| Crystal | Space group | System | Theory | Remark | Result |
|---|---|---|---|---|---|
| Ag6As2O6SeS | No. 146 | - | MACE-MPA-0 (machine-learned potential) | without LO-TO splitting | highest phonon wavenumber at q = 0 (without LO–TO splitting) 909 cm^-1 |
| CaYB4 | No. 191 | - | rev-vdW-DF2 | - | E_f -0.41 eV/atom |
| IrCu2 | C2/m | - | SevenNet-0 (machine-learned potential) | without LO-TO splitting | highest phonon wavenumber at q = 0 (without LO–TO splitting) 239 cm^-1 |
| Sr2K3TlO4 | No. 8 | - | HSE06+D3(BJ) | doubtful | electron band mass 1.12 m_e |
| La2AsS | P4/mmm | - | DFT (PBEsol) | - | θD from the mean sound velocity 303.4 K |
| NaTlSeS2 | No. 9 | - | DFT (PBEsol) | - | electron band mass 0.31 m_e |
| Ba2CaO3 | No. 15 | strained +3.6% in shear between [001] and [010] | DD-r2SCANH | - | calculated band-gap energy 5.68 eV |
| NbCoPtSi2 | No. 119 | - | PET-OMat-S (machine-learned potential) | - | E_f -0.51 eV/atom |
| KHI2 | I4/mcm | - | r2SCAN meta-GGA | - | density ρ 3.489 g cm⁻³; average nearest-neighbour interatomic distance 2.357 Å; lattice parameter a 8.045 Å; c lattice constant 8.647 Å; avg. NN distance at the K site (8 neighbors) 3.692 Å |
| MgHgSe2 | No. 115 | - | HSE06 hybrid DFT | - | wavenumber of the lowest-lying optical phonon at the Brillouin zone centre (negative if imaginary) 43.00 cm^-1 |
| chalcopyrite MgGeP2 | - | - | DFT (PBEsol) | - | wavenumber of the lowest-lying optical phonon at the Brillouin zone centre (negative if imaginary) 99.46 cm^-1; average κL at room temperature 15.85 W/m-K; phonon thermal conductivity perpendicular to the c-axis at room temperature 15.21 W/m-K; c-axis lattice thermal conductivity at room temperature 17.14 W/m-K; mean phonon thermal conductivity κph at room temperature, excluding phonon-isotope scattering 16.47 W/m-K |
| RuCu | I41/amd | - | HSE12s+SOC | - | DOS near EF (about ±0.2 eV) 0.799 states/eV per atom; ⟨vF⟩ 3.772 10⁵ m/s |